Computed values

When Al on Ga's site next to interstitial O in InGaZnO4 [P2/m] (with its cations ordered, net spin 1 μB at charge +1 and 0 μB at charge 0) is calculated with HISS (remark: such values missed their lab check), the photoluminescence linewidth at 0 K for recombination of a conduction-band electron with the defect in charge state +1 is 0.61 eV.
When the reaction SiClN(C(CH3)(NCH3))(CH3)* → Me-amd* + SiCl* on Sc/Si-terminated ScSi(010) (axes c < a < b) (Me-amd: N,N'-dimethylacetamidinate) is calculated with harmonic transition-state theory on r²SCAN+rVV10//rev-vdW-DF2 (remark: the same calculation in rev-vdW-DF2 missed its lab check on barriers; the barrier may be far too high, as the path may not begin at the reactant's lowest pose), the log10 k_fwd (s⁻¹) at 200 °C is 6.6 and the log10 k_fwd (s⁻¹) at 300 °C is 7.8.
When P on Y's site in rhombohedral YOF [R-3m] is calculated with DD-RSH-CAM (remark: the host's gap may be too wide), the transition level ε(0/2−) measured from the VBM is 6.46 eV and the transition level ε(0/2−) measured down from the CBM is 2.06 eV.
When the N–N complex (N_i–N_i) in AlN (charge +2, Cs symmetry, local vibrational mode: the highest of 4, shared by the defect's N and N) is calculated with PBEsol at r²SCAN's lattice, the harmonic frequency is 1429 cm-1.
When the band of the skeletal bend at N bonded to two C, Hf and Ir (mixed with the Hf-N stretch of N bonded to two C, Hf and Ir; the higher in wavenumber of 2 such; one mode per cell) at the reacting site after the step Hf(NMe2)4 → Hf(NMe2)3* + NMe2* on clean Ir(111) (1.0 nm² cell) is calculated with rev-vdW-DF2 (remark: not checked against measurements; the product may have lower forms), the infrared intensity per cell for polarization perpendicular to the surface is 0.1 km/mol.
When one Hf atom on free-standing monolayer 1H-WSe2 with two neighbouring empty Se columns (where it lands) is calculated with r²SCAN+rVV10, the atoms-in-molecules (AIM) charge on Hf is 1.21 e, the Hirshfeld moment on Hf is 0.00 μB, the spin moment of the whole cell (N↑ − N↓) is 0.0 μB, the nearest-neighbor Hf–W distance is 2.65 Å and the nearest-neighbor Hf–Se distance is 2.73 Å.
When SiH2Br2 adsorbed on Si-terminated Mo5Si3(110) is calculated with detailed balance with unit sticking on RPBE//rev-vdW-DF2 (remark: the same calculation in rev-vdW-DF2 missed its lab check on binding energies), the desorption rate constant at 200 °C, log10(k/s⁻¹) is 12.0, the desorption rate constant at 300 °C, log10(k/s⁻¹) is 12.8 and the desorption rate constant at 400 °C, log10(k/s⁻¹) is 13.3.
We ran LDA on rutile-type TiO2 with 1 substitutional Zn on the Ti sublattice and 2 interstitial H per 16-formula-unit cell (lowest arrangement found, stress-free, space group P-1, the ideal rutile cell's axes a ≤ b) (remark: not checked against measurements; the rutile cell can't hold a distortion that may lower it) and found that its a-axis lattice constant is 4.491 Å, its b is 4.651 Å, its lattice parameter c is 2.924 Å, its volume per f.u. is 30.54 Å3 and its maximum lattice angle deviation from 90° is 0.6 °.
When the reaction HCOOH* → HCOO* + H* on Mo(110) precovered with 1.7 (CH3)3CN per nm² (1.75 nm² cell) is calculated with harmonic transition-state theory on RPBE//rev-vdW-DF2 (remark: any barrier to entering the layer is left out; further bonds break past the saddle), the log10 γ (reaction probability per gas-phase collision with the surface, no blocking by the layer, 300 °C) is -1.9.
When heavily doped GaSb (F-43m) with 1.56% substitution of Sb by Ge ([Ge] = 2.7×10²⁰ cm⁻³) (periodic array of neutral dopants, at the undoped r2SCAN+rVV10 lattice, no spin-orbit coupling) is calculated with r²SCAN (remark: the same calculation in HSE06 missed its lab check), the computed doping-induced band gap change between the host-like band edges is -0.019 eV.
We ran GGA-PBEsol on an ordered alloy formed by replacing 1 out of every 8 Ga atoms with B in GaN [P63mc] (wurtzite structure, neutral Ga7BN8 cell of symmetry P3m1, in tension along [0001], other stresses relaxed) and found that its true stress at 9.4% tensile strain is 28.1 GPa, its true stress at 9.7% tensile strain is 27.2 GPa and its true stress at 10% tensile strain is 22.6 GPa.
We ran dielectric-dependent r²SCAN hybrid on r²SCAN geometries on the full screw dislocation in AlAs [F-43m] (Burgers vector 1/2⟨110⟩, line along ⟨110⟩, core structure: shuffle set, in the middle of a six-membered ring, dipole array with cores 20 Å apart) (remark: not checked against measurements) and found that its E_core + Eel per unit length of dislocation is 0.838 eV/Å.
We ran rev-vdW-DF2 on solid Ga(thd)3 (molecular crystal, space group C2/c, 4 formula units per primitive cell, hypothetical packing copied from the Sc analogue, an ordered model of a disordered crystal) (remark: this method missed its lab check on differences between like compounds; this functional's sublimation energies depend on the pseudopotentials) and found that its static sublimation energy without vibrational contributions is 151.3 kJ/mol, its sublimation enthalpy at 298 K from the static energy with a −2RT correction is 146.3 kJ/mol, its cohesive energy of the crystal relative to unrelaxed molecules is 158.7 kJ/mol and its single-molecule energy change on optimisation in vacuo from the solid-state geometry is -7.4 kJ/mol.
We ran ωB97X-D3(BJ) on the Zn(C2H5)(OH)···H2O precursor complex on the gas-phase protolysis pathway to Zn(OH)2 + C2H6 (singlet) and found that its distance between the Zn and C atoms whose bond is broken in the reaction is 1.95 Å, its Mayer bond order of the reaction's scissile Zn–C bond is 1.04, its distance between the H and O atoms whose bond is broken in the reaction is 0.96 Å, its Mayer bond order of the reaction's scissile H–O bond is 0.98, its d(Zn–O) for the bond formed by the reaction is 2.31 Å and its Mayer bond order of the Zn–O bond formed in the reaction is 0.21.
When the gas-phase dissociative electron attachment e⁻ + BCl2(iPr-amd) → BCl2 + iPr-amd⁻ (iPr-amd: N,N'-diisopropylacetamidinato) is calculated with ωB97M-V//ωB97X-D3(BJ) (remark: not checked against measurements), the 0 K thermochemical limit for the reaction is 3.61 eV.
When indium at the coincidence-lattice interface between Cu(111) and the Al-terminated (0001) face of wurtzite-structure AlN (substituting for Cu 1.3 Å from the interface plane, one solute atom per 0.72 nm², matched at 13:9 surface cells, rotated by 13.9°, AlN strained by -2.2% and -2.2%) is calculated with r²SCAN (remark: not checked against measurements; an idealized interface, with no sites tried inside the AlN), the E_seg vs. substitutional solute in bulk Cu (E_seg < 0: segregation favored) is -0.13 eV.